First-principles data

UPt in R-3m, (11-20) surface, 4.3 Å film by PBEsol+SOC => theoretical bandgap energy 0.00 eV; vs measured: bulk UPt (phase not stated): band gap 0 eV (a metal, no gap)
Gd2BiO2 in I4/mmm, (100) surface, 5.8 Å film by PET-OMat-S (machine-learned potential) => surface energy 0.74 J/m2
Ba2Au4Ga3Sn intermetallic in C222, No. 21 by GGA-PBEsol => electronic density of states near the Fermi level (within about 0.4 eV) 0.485 states/eV per atom
Zr4CoNiPt2 intermetallic in Pm, No. 6 by SG4 => mean atomic volume 17.4 Å3/atom
SrMg6La5 intermetallic in Immm, No. 71, (0 0 1) surface plane, film thickness 8.4 Å by r²SCAN => surface energy 0.84 J/m2
strontium iridium cobalt oxide (SrIrCoO6) in P312, No. 149 by r²SCAN => lattice parameter a 5.050 Å, cell parameter along the c axis 5.285 Å
Au6CuAl2 intermetallic in Fmmm, No. 69 by r²SCAN => electronic density of states near the Fermi level (within about 0.2 eV) 0.270 states/eV per atom
B2 Ca2 O7 Si1 in P-42_1m, No. 113, Cl_{O} (next to 2 B), substitution level 1/28 by HSE (remark: doubtful: it includes the strain energy of another functional's geometry) => energy of substitution 9.26 eV
A15 Nb3Si in Pm-3n, Li substituting for Nb, 1 in 24 by vdW-DF3-opt1 => electronic density of states near the Fermi level (within about 0.4 eV) 0.936 states/eV per atom
ilmenite lithium niobate, In_{Nb}, substitution level 1/8 by HSE => energy of substitution 9.91 eV
strontium nickel germanide (Sr2NiGe) in R3m, No. 160 by TM => electronic density of states near the Fermi level (within about 0.2 eV) 0.883 states/eV per atom, average band velocity magnitude at E_F 2.510 10⁵ m/s
Al1 Ga4 P1 Sb4(11-20) surface in R3m, No. 160, film thickness 6.4 Å by GGA-PBEsol => ionization energy 4.82 eV